Computed values

HfZrV2Sn2 in Cmcm | DFT (r2SCAN) | volume per atom 19.4 Å³/atom
Bi2S2Se in R-3m | PET-MAD-S 1.6+D3(BJ) (machine-learned potential) | volume per atom 26.9 Å³/atom